Simulation summary

Q: What does r2SCAN+rVV10 give for the 119Sn Mössbauer spectrum of BaMnSnSe4 (space group Fdd2)?
A: The mean isomer shift against CaSnO3 or SnO2 is 1.57 mm/s.

Q: What does r2SCAN meta-GGA give for the 119Sn Mössbauer spectrum of InSn3 (space group P21/m)?
A: The mean isomer shift against CaSnO3 or SnO2 is 2.72 mm/s.

Q: What does r2SCAN meta-GGA give for the 119Sn Mössbauer spectrum of Sc3SnS6 (scandium tin sulfide) (space group R-3, #148)?
A: The mean isomer shift against CaSnO3 or SnO2 is 2.45 mm/s.

Q: What does r2SCAN meta-GGA give for the 119Sn Mössbauer spectrum of Sr2MgAg3Sn4 (space group P-4m2)?
A: The mean isomer shift against CaSnO3 or SnO2 is 2.04 mm/s.

Q: What does r2SCAN meta-GGA give for the 119Sn Mössbauer spectrum of intermetallic La2GaSn8 (space group P4/mmm, #123)?
A: The mean isomer shift against CaSnO3 or SnO2 is 2.56 mm/s.

Q: What does r2SCAN meta-GGA give for the 119Sn Mössbauer spectrum of intermetallic Zr10Sn7 (space group P-31m, #162)?
A: The mean isomer shift against CaSnO3 or SnO2 is 1.72 mm/s.

Task: estimate the r2SCAN meta-GGA result for the 119Sn Mössbauer spectrum of intermetallic Sr2NiPt3Sn4 (space group P-4m2, #115).
Answer: mean isomer shift against CaSnO3 or SnO2 1.70 mm/s

Task: estimate the r2SCAN meta-GGA result for the 119Sn Mössbauer spectrum of intermetallic Ba2RhPtSn4 (space group Amm2, #38).
Answer: mean isomer shift against CaSnO3 or SnO2 1.99 mm/s